crystal  space group  theory  remark  result
Pd4Ru3CoSi4  I-42m, #121  PBEsol  -  bulk modulus 201 GPa
Sb4O7  P-1, #2  MACE-MPA-0+D3(BJ) (machine-learned potential)  without LO-TO splitting  highest phonon wavenumber at q = 0 (without LO–TO splitting) 739 cm^-1
Al3HgZn2Sc6  Cmmm, #65  PBEsol  -  N(E) within ~0.4 eV of E_F 0.660 states/eV per atom; G_H 42.79 GPa; modulus of elasticity (Hill average) 109.6 GPa; highest Gamma-point phonon wavenumber of the calculated cell 307.3 cm^-1; enthalpy of mixing ΔH_mix from the P4/mmm end members Sc2ZnAl and Sc2HgAl 5.972 meV atom⁻¹; VRH Poisson's ratio 0.281
MgCaS2  Cmcm, #63  LMBJ  -  hole eff. mass (directional harmonic avg.) 0.702 m_0
GaCuPtIr  F-43m, #216  AM05  -  N(E) within ~0.2 eV of E_F 0.358 states/eV per atom; ⟨v_F⟩ 5.986 10⁵ m/s
ordered Mg0.5Hg0.5Te  Pmn2_1, #31  rSCAN  -  electron effective mass m* 0.10 m_0
GaZrSc2C  P4/mmm, #123  PBEsol  -  softest optical mode frequency at q = 0 (negative if unstable) 132.1 cm^-1; ρ_ph(300 K) in the ab plane 36.29 μΩ·cm; phonon-limited electrical resistivity ρ_c at 300 K 23.65 μΩ·cm; e-ph coupling constant 0.243; electron mean free path λ (300 K) 7.043 nm
YLuO4  Cm, #8  HSE12s  -  theoretical E_g (direct) 6.441 eV
ScBaSiF  P4/nmm, #129  PBEsol  -  G_H 23.58 GPa; modulus of elasticity (Hill average) 60.09 GPa; c11 91.23 GPa; c12 24.67 GPa; c13 32.77 GPa
BiCo4In4Sb3  P-43m, #215  HSE06  without LO-TO splitting  highest phonon wavenumber at q = 0 (without LO–TO splitting) 197 cm^-1
Al4NiGe  P4/mmm, #123  PBEsol+DMFT  -  max. long-lived d moment (PM state) 0.029 μB; highest instantaneous on-site magnetic moment of the d electrons 0.949 μB; effective mass enhancement 1.026
NiFe2Si  Imm2, #44  r²SCAN  -  ρ 7.412 g/cm³; mean NN distance 2.435 Å; average nearest-neighbor distance around Ni (CN = 8) 2.435 Å